Calculated properties

Nb3Ru7Ir2 (P-4m2, No. 115), V_Ru^0 center (site 4 of 4), 48-atom simulation cell
functional: HSE12s
DOS near EF (about ±0.4 eV): 0.790 states/eV per atom

PtAg5 (P4/mmm, No. 123), V_Pt^0 center, 24-atom simulation cell
functional: BLYP
DOS near EF (about ±0.4 eV): 0.345 states/eV per atom

W5Mo7 (P2/m, No. 10), V_W^0 center (site 4 of 4), 24-atom simulation cell
functional: DFT-LDA
DOS near EF (about ±0.4 eV): 0.598 states/eV per atom

Pt5NiP (P4/mmm, No. 123)
functional: vdW-DF3-opt1
remark: not the ground state; doubtful
DOS near EF (about ±0.4 eV): 1.162 states/eV per atom

Sc3Hf5N8 (R-3m, No. 166), V_N^0 center (next to 4 Hf and 2 Sc), 32-atom simulation cell
functional: HSE06 hybrid DFT
DOS near EF (about ±0.4 eV): 0.195 states/eV per atom

La2Rh3CuGa4 (P-4m2, No. 115), Pt_Rh center (4-fold site), x_Pt = 8.33%
functional: HSE06 hybrid DFT
DOS near EF (about ±0.4 eV): 0.566 states/eV per atom

FeCoP4 (P2/m, No. 10)
functional: rMS-RPBEl
DOS near EF (about ±0.4 eV): 0.294 states/eV per atom
spin polarisation near the Fermi level: 21.87 %
largest on-site spin moment: 0.141 μ_B

Ba2La4As3N2 (I4/mmm, No. 139), V_N^0 center, 33-atom simulation cell
functional: r2SCAN meta-GGA
DOS near EF (about ±0.4 eV): 0.392 states/eV per atom

YPdGa2 (Cmcm, No. 63), Sn_Ga center, 1 of 16 replaced
functional: optPBE-vdW
DOS near EF (about ±0.4 eV): 0.407 states/eV per atom

Si3GeSn2 (P3m1), Sb substituting for Sn (site 1 of 4), 1 in 12
functional: optB88-vdW
DOS near EF (about ±0.4 eV): 0.217 states/eV per atom

Ti2WMoC3 (P1, No. 1)
functional: r2SCAN+SOC
DOS near EF (about ±0.4 eV): 0.348 states/eV per atom

Mg3Y3Rh2Zn (P31m)
functional: HISS
DOS near EF (about ±0.4 eV): 0.535 states/eV per atom